Computed values

r²SCAN gives ordered In-for-Cu substitution (1 per 16 Cu sites) in Cu (space group Fm-3m, #225) (neutral Cu15In cell of symmetry Im-3m, in tension along [110], other stresses relaxed) a transverse strain (along [001], at 1% tensile strain) of -0.9 %, a transverse strain (along [001], at 2.5% tensile strain) of -2.3 %, a transverse strain (along [001], at 5% tensile strain) of -4.7 %, a transverse strain (along [001], at 6.2% tensile strain) of -6.2 %, a transverse strain (along [001], at 7.5% tensile strain) of -7.7 % and a transverse strain (along [001], at 10% tensile strain) of -11.5 %.

PBEsol on rescaled r²SCAN geometries predicts that an unsupported (11-20) film with a thickness of 0.68 nm, made of Ru (space group P63/mmc, #194) (5 atomic layers, with 5 N atoms/nm² adsorbed in an ordered layer on the top face, 300 K, current along [0001]) (remark: not checked against measurements; functionals differ widely on its moments) has a ballistic conductance per width (Fermi level shifted by -0.2 eV) of 9.66 G₀/nm, a ballistic conductance per width (Fermi level shifted by -0.1 eV) of 8.40 G₀/nm, a ballistic conductance per width (Fermi level shifted by +0.1 eV) of 9.53 G₀/nm and a ballistic conductance per width (Fermi level shifted by +0.2 eV) of 8.93 G₀/nm.

r²SCAN+rVV10 predicts that a surface O atom (bonded to H and 3 Cu; 0.2 Å below the adsorbate-free surface's top heavy atom) beside intact adsorbed HCOOH on bare Cu2O(111) (coverage 0.81 per nm²) (remark: another termination may be more stable; the surface is metastable, as it has a lower form; partly dissociated, with a bond stretched by over 18%; includes a rearrangement of the slab) has a bond length O-H of 1.26 Å, a shortest bond length O-Cu of 1.83 Å and a longest bond length O-Cu of 1.86 Å.

RPBE predicts that NbAl3 (space group I4/mmm) (D022 structure, in shear on (110) along [1-11], other stresses relaxed) (remark: not checked against measurements) has an engineering shear strain at the peak stress of 22.5 %.

GGA-PBEsol predicts that grain-boundary diffusion of Si in the bcc W Σ13 (431)[-111] symmetric tilt boundary (remark: the same calculation in r2SCAN missed its lab check) has an activation energy including any defect formation (along [-111]) of 1.63 eV, an activation energy including any defect formation (along [2-57]) of 3.79 eV, an activation energy in the easiest direction minus the bulk's of -3.35 eV and an activation energy in the easiest direction minus the bulk's, plus the segregation energy of -4.42 eV.

PBEsol on r²SCAN+rVV10 geometries predicts that a shorted capacitor of wurtzite ZnO (0001) between Zr(0001) electrodes (8 cation planes thick, hcp Zr strained to fit the film, single domain) (remark: the same calculation in r2SCAN+rVV10 missed its lab check; an interface reacted; sensitive to the k-mesh; a band edge is near the Fermi level in r2SCAN+rVV10, so carriers may spill into the film; includes any change in the interface's bonding) has a change in the electron barrier on polarization switching (pointing away from the electrode minus toward it) of 0.03 eV.

r²SCAN+rVV10 gives a gain peak (mostly the bend of CH bonded to three C) in the infrared difference spectrum (after less before, reacting groups only, field normal to the surface, 20 cm-1 line width) of the step C-H* + MoO2Cl2 → C-MoO2Cl* + HCl on diamond(111) with 1 ML of H (one on each surface C atom) (0.9 nm² cell) (remark: not checked against measurements; the product may have lower forms) an infrared intensity gained (per cell, as that of one line of the same height) of 1.5 km/mol.

r²SCAN on HSE06 geometries predicts that a pair made of an yttrium dopant on an aluminum site and an oxygen monovacancy in sapphire (Al2O3) (charge +1, spin 1/2, about C1 symmetry, nucleus: O with 4 Al at 1.87 to 1.96 Å, 3.29 Å from the atom with the most spin) (remark: in a test radical the isotropic part was over 25% off the all-electron value) has an isotropic ¹⁷O hyperfine coupling a of -34.2 MHz and an axial ¹⁷O hyperfine coupling b (A∥ = a + 2b) of -6.46 MHz.